Simulation summary

- gallium aluminum oxide (Ga$_3$AlO$_6$) [No. 2]: HSE06 magnetization M 0.00 μ_B/atom
- hafnium manganese silicide (Hf$_{24}$MnSi$_{15}$) [No. 44]: PBEsol shear modulus 100 GPa, Young's modulus 245 GPa